rev-vdW-DF2 run on surface dissociation step Hf(NH)Cl4* + * → Hf(NH)Cl3* + Cl* on Hf/N-terminated HfN(100) (remark: the program warned about an electronic state; the barrier may be too low, as DFT didn't follow the whole path) finished: Hf-Cl distance in the transition state (breaking bond) = 4.17 Å, magnitude of the transition state's imaginary frequency (rigid slab) = 17 cm-1, net Bader charge on the adsorbate in the transition state = -1.63 e, zero-point correction to the forward barrier = -0.01 eV
rev-vdW-DF2 run on *HfCl4 + *H → *HfCl3 + *HCl over Si-terminated HfSi(210) (cell axes b < c < a) (remark: a reactant or product has no intact minimum) finished: Hf-Cl distance in the transition state (breaking bond) = 4.29 Å, Cl-H distance in the transition state (forming bond) = 1.40 Å, magnitude of the transition state's imaginary frequency (rigid slab) = 130 cm-1, net Bader charge on the adsorbate in the transition state = -0.23 e, zero-point correction to the forward barrier = -0.05 eV